DFT results

DFT-PBE gives a 2D sheet of ordered Bi3SbSe3.5S2.5 (remark: doubtful: it includes the strain energy of another functional's geometry) a mixing energy relative to isostructural Bi3SbSe6 and Bi3SbS6 sheets of 5.453 meV/atom.